crystal & symmetry & case & functional & average nearest-neighbor distance [Å] & ⟨d$_{NN}$⟩ (P site, 4-fold coordination) [Å] \\
\hline
tetragonal indium aluminum phosphide (InAl$_2$P$_3$) & I-4m2, tetragonal & keeping the InAl$_2$As$_3$ lattice & r2SCAN & 2.493 & 2.520 \\